Calculated properties

According to DFT-PBEsol, Ba1 Cr1 O4 (Pnma) (remark: doubtful: two programs disagree under PBEsol) has a k (193 nm) of 1.615.
According to DFT-PBEsol, Ba2 Ge1 O4 (I4/mmm) (remark: doubtful: two programs disagree under PBEsol) has a k (193 nm) of 1.072.
At the DFT-r2SCAN level, face-centered cubic Au (+1.5% (111) biaxial strain) shows a k (193 nm) of 1.317.
At the DD-r2SCANH level, NaZrPO5 (C2/c) (+3.6% biaxial strain in the (001) plane) (remark: doubtful) shows a k (193 nm) of 0.000.
According to DFT-PBEsol, TaRu (P4/mmm) (remark: doubtful: two programs disagree under PBEsol) has a k (193 nm) of 3.209.
According to DFT-PBEsol, Na2BeGeP2 (P3m1) has a k (193 nm) of 2.405.
According to DFT-PBEsol, Bi1 Cu1 S1 Si1 (R3m) has a k (193 nm) of 2.231.
According to DFT-PBEsol, double perovskite Sr2AlTaO6 (Fm-3m) (+2% uniaxial strain along [110]) (remark: doubtful: two programs disagree under PBEsol) has a k (193 nm) of 0.578.
According to DFT-r2SCAN, Hf1 Pb1 Se3 (Amm2) (remark: doubtful: two programs disagree under PBEsol) has a k (193 nm) of 1.676.
At the DFT (LDA) level, filled beta-cristobalite-type CsTaN2 (Fd-3m) shows a k (193 nm) of 0.935.
At the DFT (LDA) level, As1 Cl1 Se1 (P2₁/m) shows a k (193 nm) of 1.858.
According to DFT-r2SCAN, cubic perovskite KNbO₃ (uniaxial strain ∥ [001]: -1%) (remark: doubtful: two programs disagree under PBEsol) has a k (193 nm) of 0.299.
At the DFT-r2SCAN level, CaTiCl6 (R-3) shows a k (193 nm) of 1.092.
According to DFT-r2SCAN, ordered YTa₀.₅Nb₀.₅O₄ (P2) (remark: doubtful: two programs disagree under PBEsol) has a k (193 nm) of 0.952.
At the DFT-PBEsol level, O1 P2 Yb4 (I4/mmm) shows a k (193 nm) of 1.819.
At the DFT-PBEsol level, Cs2AgRhF6 (Fm-3m) shows a k (193 nm) of 0.609.
At the DFT-PBEsol level, Be1 Cd3 S3 Te1 (Amm2) shows a k (193 nm) of 1.991.
According to DFT-PBEsol, As4GeS8 (F-43m) has a k (193 nm) of 2.175.
At the DFT-PBEsol level, Cd1 Cl6 Ti1 (R3̄) shows a k (193 nm) of 0.805.
At the HLE16 level, As2 Ba3 S8 (P3̄m1) shows a k (193 nm) of 1.894 and a long-wavelength refractive index n_∞ averaged over polarisation directions of 2.071.
At the GAM level, As2 Cs1 Mg3 P1 Zn1 (Pmm2) shows a k (193 nm) of 1.923.
At the DFT-PBEsol level, InWN3 (Pmc21) shows a k (193 nm) of 1.879.
At the TPSS level, O3 Pb1 Rh1 (P6₃/mmc) (at the lattice parameters of BaRhO₃) (remark: doubtful) shows a k (193 nm) of 1.988.
At the DFT-PBEsol level, B3 N4 Sc1 (P4̄3m) (P4̄2m site ordering) (remark: doubtful: a label or description may not fit the structure that was computed) shows a k (193 nm) of 0.994.